With MGGAC, we obtain for CsIrO2 (R-3m) a theoretical band gap of 2.2 eV.
Calculations on Sb4SSeTe4 (Pm) with LAK (remark: doubtful) yield a m_h* (harmonic average over directions) of 0.248 m_0.
Calculations on Ag5Cu (P-3m1) with EAM (force field) (remark: without LO-TO splitting) yield a highest Γ-point phonon frequency of 200 1/cm.
Calculations on AlMoNbNi (F-43m) with hybrid DFT (HSE06) yield a mean atomic volume of 15 Å³ per atom.
With DFT (PBEsol), we obtain for Ge4Sn (Imma) (under biaxial strain of +1.2% in the (100) plane) an electronic DOS in a window of about ±0.2 eV centered on the Fermi energy of 0.078 states/eV per atom, an E_strained − E_unstrained of 2.701 meV/atom and an average in-plane normal stress (+ tensile, − compressive) of 1.406 GPa.
Calculations on La2YTl3S3TeSe2 (P1) with TM yield a formation energy of -1.4 eV/atom.
With hybrid DFT (HSE06), we obtain for Pb6Se7Sn (I4/mmm) a CBM effective mass of 0.14 m_0.
Calculations on Al3InO12Sc4 (P-1) with DFT (r2SCAN) yield a CBM effective mass of 3.25 m_0.
Calculations on MgPbSn2Te4 (P2/m) with hybrid DFT (HSE06) yield a mean atomic volume of 31 Å³ per atom.
Calculations on AlPdRhZn (P4mm) (at 12 GPa) with HISS yield a theoretical band gap of 0.0 eV.
With DFT (PBEsol), we obtain for Ba2HfO10Si2Zr (P-1) an average ε_∞ of 3.800 and a static refractive index n(0) averaged over directions of 1.949.
Calculations on CaGeHfO5 (C2/c) (under biaxial strain of +3% in the (001) plane) with hybrid DFT (HSE06) yield a theoretical band gap of 5.4 eV.
With hybrid DFT (HSE06), we obtain for CS2Sc4 (Cmmm) a mean atomic volume of 18 Å³ per atom.
Calculations on Ru3As7P5 (P1) with DFT (PBEsol) yield a lowest optical phonon frequency at Γ (imaginary shown as negative) of 116.4 1/cm.
With DFT (r2SCAN), we obtain for SeSi2TeZr2 (P4mm) a mean atomic volume of 21 Å³ per atom.
With DFT (PBEsol), we obtain for BaCd2P2 (I4/mmm) a lowest optical phonon frequency at Γ (imaginary shown as negative) of 52.63 1/cm.
Calculations on Br6CsLiSn (P312) with DFT (r2SCAN) yield a CBM effective mass of 0.98 m_0.
Calculations on Cl6GeK2Sr (R3) with MACE-MPA-0 (machine-learned potential) yield a formation energy of -1.9 eV/atom.
With DFT (LDA), we obtain for barium indium oxide (P2_1/c) a formation energy of -2.2 eV/atom.
With DFT (PBEsol), we obtain for Cu2S3SeSiZn (Cm) a m_h* (harmonic average over directions) of 0.450 m_0, an arithmetic mean of the Voigt and Reuss shear moduli of 35.38 GPa, a Young's modulus (Voigt–Reuss–Hill average) of 93.45 GPa, a Poisson's ratio (Voigt–Reuss–Hill average) of 0.321 and an aggregate compressional wave velocity V_P of 5.462 km s⁻¹.
Calculations on CoNi2Zn3 (P4/mmm) with PET-OMat-S (machine-learned potential) yield a C44 of 110.7 GPa and a Poisson's ratio (Voigt–Reuss–Hill average) of 0.360.
Calculations on double perovskite La2LiNbO6 (under biaxial strain of -1% in the (001) plane) with DFT (r2SCAN) yield a theoretical E_g (direct) of 4.074 eV.
Calculations on Ta3Ru (Fm-3m) with OFR2 (remark: doubtful: it includes the strain energy of another functional's geometry) yield a relative total energy (P4/mmm phase taken as zero) of 63.15 meV/atom.
With DFT (PBEsol), we obtain for AlRuTa (I4mm) a C13 of 163.9 GPa, a C33 of 247.8 GPa, a C44 of 107.2 GPa, a direction-averaged Drude plasma frequency of 2.827 eV, a Drude plasma frequency for light polarized in the basal plane of 2.573 eV and a Drude plasma energy ħω_p along the c axis of 3.276 eV.